DFT results

* monoclinic Ni7Ga3 (space group C2/m, no. 12): MACE-MPA-0 (machine-learned potential) bulk modulus 170 GPa
* orthorhombic W2Ru5Co (space group Amm2, no. 38): PBEsol bulk modulus 334 GPa
* Fe2CoPd (space group P-6m2): EAM (force field) bulk modulus 157 GPa
* monoclinic KBe4As2P (space group C2/m, no. 12): SevenNet-0 (machine-learned potential) bulk modulus 44 GPa
* Zn2SbMn3O8 (space group R-3m): r2SCAN (remark: not the ground state) bulk modulus 158 GPa
* tetragonal Fe2Rh4InGa (space group P4/mmm, no. 123): SevenNet-l3i5 (machine-learned potential) bulk modulus 175 GPa
* ZnInAsS (space group R3m), on the lattice of CdInAsS: PET-MAD-S 1.6 (machine-learned potential) bulk modulus 37 GPa
* tetragonal Mn5ZnGa4 (space group P4/mmm, no. 123): SevenNet-0 (machine-learned potential) bulk modulus 101 GPa
* Mn3FeHg2Al2 (space group Fmmm): PBEsol bulk modulus 126 GPa
* Ta2VPd12 (space group I4/m): SevenNet-0 (machine-learned potential) bulk modulus 181 GPa
* B2 plutonium monoselenide: SevenNet-l3i5 (machine-learned potential) bulk modulus 59 GPa [measured: PuSe (Fm-3m): bulk modulus = 98 GPa]
* trigonal ZnCd5S2Te4 (space group P3m1, no. 156): PET-OMat-S (machine-learned potential) bulk modulus 40 GPa